Calculated properties

PBEsol predicts that Zr4CSb2As in P-3m1 has an energy of formation of -0.88 eV/atom.
PBEsol gives the point defect Ti_Ir in NaBaIrH6 in F-43m (substituted fraction x = 1/4) a calculated widest gap near the Fermi level of 1.667 eV and a calculated gap between filled and empty levels of 0.000 eV.
PBEsol predicts that a (110)-oriented Sc5PtIn4 surface in P4/mmm (9.2 Å thin film) has a work function of 3.79 eV.
GAM gives the (110) surface of CoNi3Cu2 in P4mm (7.0 Å film) (remark: doubtful: it includes the strain energy of another functional's geometry) a surface energy of 2.00 J/m2.
HISS+SOC predicts that Ga3AlPAs3 in P3m1 has a calculated band gap of 1.87 eV.
PBEsol+DMFT gives FePt3 in I4/mmm a largest lasting moment of a d shell in the paramagnet of 2.823 μB and a largest instantaneous moment of a d shell of 2.986 μB.
PBEsol+DMFT gives a (101)-oriented Y2ScRh3 surface in P4/mmm (9.4 Å thin film) a largest lasting moment of a d shell in the paramagnet of 0.060 μB, a largest instantaneous moment of a d shell of 1.186 μB and a mass enhancement of the quasiparticles of 1.054.
HSE06+D3(BJ) gives As substituting for S (site 3 of 3) in ZrSn2S3Se3 in P3m1 (1 in 12) (remark: doubtful: it includes the strain energy of another functional's geometry) a substitution energy of 2.07 eV.